With r2SCAN, we obtain for a pair of Ba_Y and Y_Ba antisite defects in BaY2O4 in Pnma, No. 62 (charge: 0) an energy to exchange two nearby atoms of 2.36 eV.
With r2SCAN, we obtain for a pair of Co_Ga and Ga_Co antisite defects in YCoGa in Pnma, No. 62 (charge: 0) an energy to exchange two nearby atoms of 0.53 eV.
With r2SCAN, we obtain for Si and V on each other's sites in Ta2V3Si in P63/mmc (charge: 0) an energy to exchange two nearby atoms of 0.08 eV.
Calculations on a pair of Cr_Zr and Zr_Cr antisite defects in CrZrF6 in I4/mmm, No. 139 (charge: 0) with r2SCAN+U yield an energy to exchange two nearby atoms of 2.44 eV.
With r2SCAN, we obtain for a pair of Mn_Sn and Sn_Mn antisite defects in hexagonal Mn3Sn in P6_3/mmc, No. 194 (charge: 0) an energy to exchange two nearby atoms of 0.94 eV.
Calculations on a pair of As_Ga and Ga_As antisite defects in zincblende GaAs (charge: 0) with r2SCAN yield an energy to exchange two nearby atoms of 2.64 eV.
Calculations on a pair of Ba_Sb and Sb_Ba antisite defects in BaSb2F12 in P-1, No. 2 (charge: 0) with r2SCAN+rVV10 (remark: ends as another defect, in which an exchanged atom lies far from the site that it was given) yield an energy to exchange two nearby atoms of 8.64 eV.
With r2SCAN, we obtain for a pair of Ba_Fe and Fe_Ba antisite defects in BaFe2P2 in I4/mmm, No. 139 (charge: 0) (remark: ends as another defect, in which an exchanged atom lies far from the site that it was given) an energy to exchange two nearby atoms of 5.98 eV.
Calculations on a pair of In_Ni and Ni_In antisite defects in Sm11Ni4In9 in Cmmm, No. 65 (charge: 0) with r2SCAN yield an energy to exchange two nearby atoms of 1.65 eV.
With r2SCAN+U, we obtain for a pair of In_W and W_In antisite defects in InWO4 in Cmmm, No. 65 (charge: 0) an energy to exchange two nearby atoms of 1.28 eV.
Calculations on a pair of Nb_Ti and Ti_Nb antisite defects in TiNb3S6 in P6_322, No. 182 (charge: 0) with r2SCAN yield an energy to exchange two nearby atoms of 0.94 eV.
Calculations on a pair of Mg_Zr and Zr_Mg antisite defects in (H3O)2MgZr2(SO4)6·2H2O in P1, No. 1 (charge: 0) with r2SCAN+rVV10 yield an energy to exchange two nearby atoms of 0.88 eV.
With r2SCAN, we obtain for C and O on each other's sites in Ti4C3O in Cmmm (charge: 0) an energy to exchange two nearby atoms of -0.12 eV.
With r2SCAN, we obtain for a pair of Fe_Si and Si_Fe antisite defects in FeSi2 in P4/mmm, No. 123 (charge: 0) an energy to exchange two nearby atoms of 3.69 eV.
With r2SCAN, we obtain for a pair of Al_Sc and Sc_Al antisite defects in C15 ScAl2 in Fd-3m, No. 227 (charge: 0) an energy to exchange two nearby atoms of 2.96 eV.
Calculations on a pair of As_Ge and Ge_As antisite defects in GeAsSe in Pnna, No. 52 (charge: 0) with r2SCAN+rVV10 yield an energy to exchange two nearby atoms of 1.13 eV.